MgZn7Se8 (space group F-43m), Rh-on-Mg substitution, alloy with ordered site occupancies | DFT-r2SCAN (remark: the spin is unsure) | local moment on the Rh atom (charge 0, in its PAW sphere) 1.88 μB | local moment on the Rh atom (charge -1, in its PAW sphere) 1.43 μB